Simulation summary

Ru (0001), bare, reaction APTES → C9H22NO3Si* + H* (by C-H scission; APTES = (3-aminopropyl)triethoxysilane), surface cell area 1.01 nm² by r2SCAN+rVV10 (remark: this method missed its lab check on barriers; crowded by its periodic images) -> activation barrier (from the adsorbed state) 0.39 eV, transition-state energy (relative to the separated reactants) -2.24 eV
InGaZnO₄ (amorphous, low density, 5.53 g/cm³), O atom (bonded to 1 In, 2 Ga and 1 Zn; 3.14 Å from the defect) at interstitial H (charge -1; as H on metal; nearest metals Zn at 1.7 Å, Ga at 1.8 Å, Zn at 2.2 Å, Ga at 2.9 Å and Ga at 3.1 Å) by r²SCAN (remark: not checked against measurements; a learned potential made the glass; usually not the lowest form at this charge; without the cell's charged background, about 0.2 eV higher per unit of positive charge; with the core hole its sign may differ) -> initial-state O 1s binding-energy shift (relative to its element's mean in the defect-free film) 0.17 eV, initial-state O 1s binding-energy shift (relative to the same atom without the defect) -0.03 eV
clean C54-TiSi₂(001) slab, F atom (bonded to Si, and to Ti of the surface; one of 2 alike) of intact adsorbed SiF4, areal coverage of 0.64 per square nanometer by RPBE ΔSCF on r2SCAN+rVV10 geometries (remark: its lab check passed, but had no case like this; the thin slab distorts; the surface is metastable, as it has a lower form; a bond of the surface opens) -> core-level F 1s binding energy (from the Fermi level, calibrated to one measured line) 685.65 eV
amorphous In-Zn mixed oxide with a molar In-to-Zn ratio of 1:1, O atom (bonded to 2 In and 2 Zn; 2.98 Å from the defect) at an O vacancy (charge +2; the missing O was bonded to 2 In and 1 Zn; nearest metals In at 2.0 Å, In at 2.1 Å, Zn at 2.8 Å, Zn at 3.3 Å and Zn at 3.5 Å) by r²SCAN (remark: not checked against measurements; a learned potential made the glass; without the cell's charged background, about 0.2 eV higher per unit of positive charge; with the core hole its sign may differ) -> initial-state O 1s binding-energy shift (relative to its element's mean in the defect-free film) -0.23 eV, initial-state O 1s binding-energy shift (relative to the same atom without the defect) 0.06 eV